{"formula": "Mg5PdZn", "sg": "P4/mmm, No. 123", "xc": "SG4", "bulk modulus B0 [GPa]": 52}
{"formula": "BaAgGa3", "sg": "I-4m2, No. 119", "case": "in the unit cell of BaMgGa3", "xc": "DFT-PBEsol", "remark": "without LO-TO splitting", "maximum zone-center phonon frequency (no LO-TO splitting) [1/cm]": 162}
{"formula": "LaYSbC2", "sg": "I4mm, No. 107", "case": "in the unit cell of LaYSbO2", "xc": "DFT-PBEsol", "c-axis resistivity–mean free path product [10⁻¹⁶ Ω m²]": 15.83}
{"formula": "NiAs-type ScTe", "xc": "OFR2", "volume per atom [Å³ per atom]": 25.0}
{"formula": "AuAg", "sg": "P-6m2, No. 187", "xc": "vdW-DF3-opt1", "density of electronic states g(E) within roughly 0.2 eV on either side of the Fermi level [states/eV per atom]": 0.295, "mean Fermi speed [10⁵ m/s]": 12.60}
{"formula": "ZnY2ScN", "sg": "P4/mmm", "xc": "PET-OMAD-S (machine-learned potential)", "Voigt–Reuss–Hill shear modulus [GPa]": 64.67, "polycrystalline Young's modulus (Hill) [GPa]": 157.0, "single-crystal elastic constant C11 [GPa]": 178.0, "single-crystal elastic constant C12 [GPa]": 34.27, "single-crystal elastic constant C13 [GPa]": 49.41, "single-crystal elastic constant C33 [GPa]": 204.4}
{"formula": "BaNiF6", "sg": "R-3", "xc": "DFT-PBEsol", "mass per unit volume [g/cm³]": 4.707, "average distance from each atom to its closest neighbor [angstrom]": 1.901, "a [angstrom]": 5.166, "mean distance d_avg of the 6 nearest atoms from the Ba site [angstrom]": 2.746}
{"formula": "Al2Ge2Se3S", "sg": "Fmm2", "xc": "OFR2", "density of electronic states g(E) within roughly 0.4 eV on either side of the Fermi level [states/eV per atom]": 0.217}